{"formula": "reaction MoO2Br2(g) + H2(g) → Mo(s) + O2(g) + 2 HBr(g)", "xc": "ωB97M(2) with measured sublimation enthalpies", "remark": "the same calculation in ωB97M-V missed its lab check", "298 K reaction enthalpy [eV]": 4.92}